First-principles data

HfTi2NiSi4 (space group Pm), +1.5% (100) biaxial strain / PBEsol / mean atomic volume: 15 A^3/atom
ordered ZnS0.75Se0.25 (space group P3m1), uniaxially strained by +2% along [0001] / HSE06@PBE / theoretical minimum vertical band gap: 2.764 eV
CdZnS2 (space group P-4m2) / PBE+D3(BJ) / theoretical bandgap: 1.4 eV
LaIBr (space group P-3m1), P-3m1 ordered phase, 10% dissimilar pairs / PBE+D3(BJ) / mean atomic volume: 36 A^3/atom
Al5PAs4 (space group R3m), +2% biaxial strain in the (0001) plane / GFN1-xTB (tight binding) / E_strained − E_unstrained: 6.961 meV atom⁻¹ / mean in-plane stress (negative in compression): 2.504 GPa
LiVO2 (space group I4_1/amd) / r2SCAN / N(E) within ~0.4 eV of EF: 0.384 states/eV per atom / maximum atom-resolved spin moment: 1.707 Bohr magnetons
CaNi2P2 (space group I4/mmm), uniaxially strained by +1.2% along [001] / WC / N(E) within ~0.2 eV of EF: 0.440 states/eV per atom
SrY2CoO5 (space group Immm), +2.4% biaxial strain in the (001) plane / PBEsol / N(E) within ~0.2 eV of EF: 0.196 states/eV per atom / spin polarization P close to the Fermi level: -55.04 % / E_strained − E_unstrained: 12.98 meV atom⁻¹ / mean in-plane stress (negative in compression): 6.500 GPa
ordered W0.5Mo0.5S2 (space group P-3m1) / RPBE (remark: doubtful: it includes the strain energy of another functional's geometry) / ΔEf: -0.7 eV per atom
HfNbSi2C4 (space group P3m1), uniaxially strained by -1.5% along [0001] / PET-MAD-S 1.6 (machine-learned potential) / mean atomic volume: 13 A^3/atom
CoZnTe2 (space group R-3m) / PBE (remark: without LO-TO splitting) / highest Γ-point phonon frequency: 201 1/cm
CoRhAsBi (space group P3m1) / PET-OMat-S (machine-learned potential) / incompressibility: 122 GPa
Ga3Al3NAs5 (space group Pmm2) / MACE-MPA-0 (machine-learned potential) / frequency of the lowest Γ-point optical mode (negative values denote imaginary frequencies): 49.52 1/cm
W2Ru3 (space group I4/mmm) / PET-MAD-S 1.6 (machine-learned potential) / mean atomic volume: 15 A^3/atom
Cd5Ga3 (space group R-3m) / PBEsol / volumetric mass density: 8.071 g/cm³ / ⟨dNN⟩: 2.943 angstrom / a-axis lattice constant: 6.288 angstrom / average nearest-neighbor distance at the 12-coordinate Cd site: 3.044 angstrom
GeSb2Se4, 2D form / SCAN / theoretical minimum vertical band gap: 0.465 eV
Y3Ru (space group Pnma), -2% (001) biaxial strain / PBEsol / largest Y–ligand distance in the first coordination shell: 2.936 angstrom / lattice strain perpendicular to the (001) planes: 1.911 %
ordered Ge1.5Si1.5N4 (space group Cc), +2% biaxial strain in (100), no Poisson relaxation / PBE / electron band mass: 0.34 m_e
defect chalcopyrite zinc indium selenide / HSE06+D3(BJ) / theoretical bandgap: 1.9 eV; vs lab value: band gap = 1.82 eV (defect chalcopyrite, photoelectric)
gamma-CuTi-type ZrAg, -1% (100) biaxial strain / EAM (force field) / E_strained − E_unstrained: 0.351 meV atom⁻¹ / mean in-plane stress (negative in compression): -0.257 GPa
zinc metastannate (space group R32), +2% (0001) biaxial strain / PBEsol / mean atomic volume: 12 A^3/atom
AgBiO2 (space group P4mm), at a pressure of 1.5 GPa / AM05 / mean atomic volume: 15 A^3/atom
ordered AlAs0.5Sb0.5 (space group P-4m2) / PBEsol / elastic constant C13: 46.39 GPa / elastic constant C33: 91.85 GPa / elastic constant C44: 42.20 GPa
platinum diphosphide (space group P-3m1) / optB86b-vdW (remark: doubtful: it includes the strain energy of another functional's geometry) / ΔEf: -0.2 eV per atom